DFT results

Ti4MoC4 [No. 87] / r²SCAN / critical strain at the ideal tensile strength 24 % / ideal tensile strength along the c axis 33.0 GPa
DyZnGa [No. 194] / r²SCAN / critical strain at the ideal tensile strength 12 % / ideal tensile strength along the c axis 6.35 GPa